Simulation summary

compound & case & theory & remark & result \\
\hline
a-InGaZnO₄ obtained at a quenching rate of 3 K ps⁻¹ & Zn atom (with a share of the trapped electrons; neighbours O at 2.01, 2.07 and 2.07 Å; nearest metal Ga at 2.40 Å; 1.41 Å from the defect) at an O vacancy holding one H (charge -1; as H on metal; the missing O was bonded to 2 In and 1 Zn; nearest metals Zn at 1.4 Å, Ga at 1.5 Å, In at 2.4 Å, Zn at 2.9 Å and Zn at 3.5 Å) & HSE06 ΔSCF on r2SCAN geometries & not checked against measurements; a learned potential made the glass; metals trap two of the electrons, and in HSE06 such forms are almost never as stable as charge +1; without the cell's charged background, about 0.2 eV higher per unit of positive charge & core-level Zn 2p binding-energy shift (relative to its element's mean in the defect-free film) 0.03 eV \\
rearranged form of amorphous SiO2 with F & one impact of a neutral 15 eV Ar atom, incident along the normal, aimed at a point 0.1 Å from the middle of the widest gap between the top atoms, on a line that passes 1.84 Å from F 0.5 Å below the top and 1.56 Å from O 1.2 Å below the top, slab at 0 K & r2SCAN molecular dynamics & not checked against measurements; one trajectory, not a mean; a learned potential made the glass & number of the slab's bonds left broken 0.00 \\